Computed values

Calculations on monoclinic TaZrSi3C5 (space group Cm) with DFT-PBEsol yield a formation energy of 0.0 eV per atom.